First-principles data

Task: estimate the TASK on r²SCAN+rVV10 geometries result for a shorted metal-ferroelectric-metal structure of Pca2_1 HfO₂(001) with N-terminated TiN(111) as top and bottom electrodes (8 cation layers, rock-salt TiN strained to match the film, abrupt interfaces, single domain, polarization referenced to cubic fluorite) (remark: the same calculation in HSE06 missed its lab check; an electrode reconstructed).
Answer: electron barrier Φe at the interface with negative bound polarization charge 3.45 eV, n-type Schottky barrier with polarisation pointing towards the interface 5.49 eV, hole barrier Φh at the interface with negative bound polarization charge 2.50 eV and hole injection barrier at the electrode to which the polarization points 0.46 eV

Q: What does optB88-vdW//rev-vdW-DF2 give for H transfer to the surface, Mo((CH₃)₃CN)2(N(CH₃)₂)2* → Mo(CH₃C(CH₂)(CH₃)N)((CH₃)₃CN)(N(CH₃)₂)2* + H*, on the (321) surface of molybdenum carrying 5.4 preadsorbed CH₃ per nm² (supercell area of 1.67 nm²) (remark: the same calculation in rev-vdW-DF2 missed its lab check on clean surfaces' barriers; the layer rearranges into a higher form than its reference, and a lower one may exist; an adsorbed state may be short-lived; the search may have missed a lower arrangement of the layer)?
A: The activation energy from the adsorbed reactant is 0.62 eV.

Task: estimate the PBEsol ΔSCF on r²SCAN+rVV10 geometries result for a surface Ge atom (bonded to Si and 3 Ge, and to W of the adsorbate; 1.7 Å below the adsorbate-free surface's top heavy atom) beside reacted WF6 (split into F5W (on Ge and Si) and F (on Si)) on p(2×2) asymmetric-dimer phase of clean Si₀.₅Ge₀.₅(100) (areal coverage of 0.82 per square nanometer) (remark: its lab check passed, but had no case like this; one random arrangement of the alloy; a 3p hole stands in for the 3d one; other products may be lower; less sure, as electrons probably drifted into a level that the hole pulls down).
Answer: binding energy Eb of the germanium 3d5/2 level with respect to the vacuum level of the surface without adsorbates (calibrated to one measured line) 34.05 eV and germanium 3d5/2 core-electron binding energy shift (ΔCEBE) from the same level in the substrate 0.12 eV

Task: estimate the PBEsol on HSE06 geometries result for substitutional B on the Al site adjacent to substitutional C on the N site in wurtzite AlN (charge 0, spin 1/2, about C1 symmetry, nucleus: N with 4 Al at 1.89 to 1.91 Å, 3.03 Å from the atom with the most spin).
Answer: isotropic hyperfine parameter A_iso of ¹⁴N 5.29 MHz, ¹⁴N anisotropic hyperfine constant b (A∥ = a + 2b) 3.06 MHz, ¹⁴N nuclear quadrupole coupling constant 0.41 MHz and Voronoi atomic spin population ρ 0.059 electrons